Computed values

Formula; Symmetry; Theory; Result
In2Rh3Nb; P4/mmm, No. 123; r²SCAN; "occupation n_5p per In atom 2.1; In 5p-band center vs. EF (occupied states) -4.12 eV"
Au2IrCoLa6; P21/c, No. 14; r²SCAN; "occupation n_5d per La atom 2.1; La 5d-band center vs. EF (occupied states) -1.93 eV; occupation n_4f per La atom 0.2; La 4f-band center vs. EF (occupied states) -1.81 eV; occupation n_3d per Co atom 8.0; Co 3d-band center vs. EF (occupied states) -1.72 eV"